Computed values

r2SCAN+rVV10 predicts that a (103) slab of AlZnPt₂ [P4/mmm] has a surface formation energy of 1.6 J m⁻².
a model fitted to full electron-phonon transport (PBEsol, on bands fitted to HSE06's, with spin-orbit coupling) predicts that wurtzite beryllium telluride (carriers: holes) has a maximum p-type power factor (direction-averaged, from a model fitted to full matrix elements) of 20 μW/(cm K²).
r²SCAN gives MgBeF4 [I41/a] a G-modulus of 42 GPa and a Young modulus of 110 GPa.
TASK predicts that chalcopyrite BeSiN2 [I-42d] has a calculated difference between the minimum direct gap and the fundamental gap with the TASK functional of 0.00 eV.
RPBE against the same mixture relaxed again predicts that AlGa₂Se₃ [P3̄1m] (compare: mixture) has an energy above the competing-phase mixture (RPBE) of 11 meV atom⁻¹.
r²SCAN gives MgSc5N6 [C2/m] a theoretical density of 4.09 g/cm^3, an E_hull (compound itself excluded from the hull) of 83 meV atom⁻¹, a cohesive energy of the solid of 6.08 eV/atom and an electronic DOS g(E_F) of 0.26 per eV per atom.
r²SCAN gives Co₂SrO₄ [Pnma] a volume per atom of 10 Å3/atom.
r²SCAN gives Al₃MgC₂N [P6₃/mmc] a r2SCAN-calculated ε_inf of 6.43.